Computed values

We ran PBEsol on a random distribution of silicon vacancies in ruthenium silicide (Ru2Si) in Pnma (6.2 per 100 lattice sites, or 19% of the Si sites) (remark: many defects may have changed form on relaxing; a cell changed shape, which a film might not allow; not fully relaxed) and found that its minimum interatomic distance r_min for Si-Si pairs is 2.79 angstrom, its minimum Si–Ru nearest-neighbor distance is 2.29 angstrom and its minimum interatomic distance r_min for Ru-Ru pairs is 2.27 angstrom.
When a random distribution of Si on the Ta sublattice of tantalum nitride (TaN) in P-6m2 (2.9 per 100 lattice sites, or 6% of the Ta sites) is calculated with PBEsol, the minimum interatomic distance r_min for Si-Si pairs is 3.67 angstrom, the minimum Si–Ta nearest-neighbor distance is 2.63 angstrom, the minimum Si–N nearest-neighbor distance is 1.89 angstrom, the minimum interatomic distance r_min for Ta-Ta pairs is 2.81 angstrom, the minimum Ta–N nearest-neighbor distance is 2.12 angstrom and the minimum interatomic distance r_min for N-N pairs is 2.74 angstrom.
We ran PBEsol on randomly placed Si atoms on Pd sites in Pd2Si in P-62m (5.8 per 100 lattice sites, or 9% of the Pd sites) (remark: many defects may have changed form on relaxing; a cell changed shape, which a film might not allow) and found that its minimum interatomic distance r_min for Si-Si pairs is 2.32 angstrom, its minimum Si–Pd nearest-neighbor distance is 2.33 angstrom and its minimum interatomic distance r_min for Pd-Pd pairs is 2.71 angstrom.
We ran PBEsol on a random distribution of silicon vacancies in rhodium silicide (Rh2Si) in Pnma (6.2 per 100 lattice sites, or 19% of the Si sites) (remark: the perfect host distorts too) and found that its minimum interatomic distance r_min for Si-Si pairs is 3.10 angstrom, its minimum Si–Rh nearest-neighbor distance is 2.36 angstrom and its minimum interatomic distance r_min for Rh-Rh pairs is 2.53 angstrom.
When the amorphous phase of Ta2Si (melt-quenched) is calculated with PBEsol (remark: a learned potential made the glass), the shortest d(Si–Si) is 2.29 angstrom, the d_min(Si–Ta) is 2.43 angstrom and the shortest d(Ta–Ta) is 2.54 angstrom.